Calculated properties

compound  symmetry  method  average nearest-neighbor distance around Nb (CN = 11) [Å]
Hf2NbZr3GeSi2  Amm2  r2SCAN meta-GGA  3.033